First-principles data

Crystal & Space group & Case & lab value & Theory & Result \\
\hline
chalcopyrite magnesium silicon arsenide & I$\bar{4}$2d & - & - & Boltzmann equation in r2SCAN & fraction of the phonon thermal conductivity carried by interband tunneling at 300 K (r2SCAN BTE) 0.60 %; ratio of κ$_{L}$ in the most conductive direction to that in the least conductive at 300 K (Boltzmann transport, r²SCAN) 1.02; κ$_{lat}$ along the lowest-conductivity axis (T = 300 K, BTE, r²SCAN) 20.94 W/m-K; average relative linewidth ⟨Γ/ω⟩ at 300 K from the r2SCAN phonon Boltzmann equation 0.53 %; average κ$_{L}$ (r2SCAN, 300 K) 21.08 W/m-K \\
tin disulfide & Fd$\bar{3}$m & (111) slab & SnS2 (P-3m1): ionisation energy 6.54 eV & r2SCAN & valence band maximum below the vacuum level 6.0 eV \\
NbSe$_{2}$Br$_{2}$ & P$\bar{1}$ & - & - & r2SCAN+rVV10 & maximum directional lattice thermal conductivity at 300 K from the Boltzmann transport equation with r2SCAN 6.12 W/m-K \\
Y4NiAu3 & Pmm2 & - & - & r2SCAN & atomic volume 23 Å³ per atom \\